Computed values

crystal  symmetry  method  result
C₁₄H₁₂Br₄  P1̄  r²SCAN+rVV10  effective electron mass at 7° to the [101] direction 0.76 m_0; electron effective mass m* along a direction tilted 22° from the reciprocal axis a* 1.1 m_0; effective mass of electrons at an angle of 18° to the crystallographic b axis 2.3 m_0
montroydite (mercuric oxide)  -  r²SCAN+rVV10  effective mass of electrons along the crystallographic a axis 0.60 m_0; electron m* (∥ c) 1.7 m_0; electron effective mass along the b axis 3.9 m_0
C30H38N6O4  P-1  r²SCAN+rVV10  m_e* (2° from [100]) 6.5 m_0; m_e* at 6° from the (010) plane normal 49 m_0
LiAgMnCl₄  Imma  r²SCAN+U  effective mass of electrons along the crystallographic a axis 0.42 m_0; electron m* (∥ c) 0.43 m_0; electron effective mass along the b axis 0.45 m_0
RbDy(SeO4)2  P-3  r2SCAN meta-GGA  electron mass m* in the basal (ab) plane 0.59 m_0; electron m* (∥ c) 0.68 m_0
Na₄Y₃VO₈  C2/m  r²SCAN+U  electron effective mass along the b axis 2.6 m_0; electron m* (∥ c) 5.8 m_0
TlSbO₄  Cmmm  r2SCAN meta-GGA  electron m* (∥ c) 0.14 m_0; effective mass of electrons along the crystallographic a axis 0.16 m_0; electron effective mass along the b axis 0.22 m_0
C₁₀H₂₀N₂O₃  P1  r²SCAN+rVV10  effective mass of electrons along the crystallographic a axis 2.5 m_0; electron effective mass m* parallel to the reciprocal axis b* 31 m_0